Simulation summary

DFT-PBEsol run on Sc3AlO6 (R-3), (11-23) surface finished: surface energy = 1.45 J/m²
DFT-r2SCAN run on perovskite MgKF3, (110) slab finished: surface energy = 0.87 J/m²
DFT-r2SCAN run on AlTa6Sb (Pm-3, #200), (321) slab finished: surface energy = 2.22 J/m²
DFT-r2SCAN run on Ta3HfN6 (P21/m, #11), (100) slab finished: surface energy = 2.19 J/m²
r²SCAN+rVV10 run on AgPF6 (Fm-3m, #225), (100) slab (remark: perhaps lowered by a distortion) finished: surface energy = 0.15 J/m²
DFT-r2SCAN run on Ca4Rh7Bi6 (Im-3m), (211) surface finished: surface energy = 0.95 J/m²
r²SCAN+rVV10 run on AlGaInSb3 (Imm2, #44), (116) slab finished: surface energy = 0.65 J/m²
r²SCAN+rVV10 run on InSb3Se6 (P21/m, #11), (201) slab finished: surface energy = 0.27 J/m²
DFT-r2SCAN run on TlNbTi2 (P4/mmm, #123), (001) slab finished: surface energy = 1.49 J/m²
r²SCAN+rVV10 run on ScBiSe3 (P21/m, #11), (001) slab finished: surface energy = 0.42 J/m²
DFT-r2SCAN run on Fe2Y3Si3 (Cmcm, #63), (041) slab finished: surface energy = 1.29 J/m²
DFT-r2SCAN run on DyThNi4 (Pmmm), (102) surface finished: surface energy = 1.34 J/m²
r²SCAN+U run on hollandite-type MnO2, (310) slab finished: surface energy = 1.11 J/m²
r²SCAN+U+rVV10 run on Cu2Ba2O5 (Pna21, #33), (211) slab (remark: may be polar) finished: surface energy = 0.88 J/m²
DFT-r2SCAN run on Ga6Fe6Zr (Immm, #71), (010) slab finished: surface energy = 1.74 J/m²
DFT-r2SCAN run on Sr2Ti6O13 (C2/m), (20-1) surface finished: surface energy = 0.83 J/m²
DFT-r2SCAN run on SnLi2S3 (C2/c, #15), (101) slab finished: surface energy = 0.38 J/m²
DFT-r2SCAN run on GeSi7 (P1), (100) surface (remark: may be polar) finished: surface energy = 1.61 J/m²
DFT-PBEsol run on FeAl3Si2 (Pbcn), (110) surface, no spin finished: surface energy = 1.45 J/m²
DFT-r2SCAN run on MnGaSi (P4/nmm), (001) surface finished: surface energy = 1.57 J/m²
DFT-r2SCAN run on PtFe8 (I4/mmm, #139), (310) slab finished: surface energy = 2.44 J/m²
DFT-r2SCAN run on CoCaSi2 (Cmcm, #63), (131) slab, non-spin-polarized finished: surface energy = 1.23 J/m²
DFT-r2SCAN run on C15 Rh2La (Fd-3m, #227), (111) slab finished: surface energy = 1.56 J/m²
DFT-r2SCAN run on InSr3P3 (Pnma, #62), (101) slab finished: surface energy = 0.65 J/m²
DFT-r2SCAN run on Ti5Ga4 (P63/mcm), (11-22) surface finished: surface energy = 1.73 J/m²
r²SCAN+rVV10 run on In4SbAs3 (P-43m, #215), (210) slab finished: surface energy = 0.79 J/m²
DFT-PBEsol run on V5Ti (C2/m, #12), (110) slab finished: surface energy = 2.67 J/m²
DFT-r2SCAN run on HgAg4Ge2S7 (Cc, #9), (11-1) slab (remark: may be polar) finished: surface energy = 0.32 J/m²
r²SCAN+rVV10 run on CsH2AsO4 (Fdd2), (100) surface finished: surface energy = 0.36 J/m²
DFT-r2SCAN run on PdNiSi2 (Pmc21, #26), (110) slab, non-spin-polarized finished: surface energy = 1.41 J/m²
DFT-r2SCAN run on sodalite-type Al6Ca4O12S (I-43m, #217), (411) slab (remark: may be polar) finished: surface energy = 1.57 J/m²
r²SCAN+rVV10 run on SiI2Br (C2/m), (001) surface finished: surface energy = 0.09 J/m²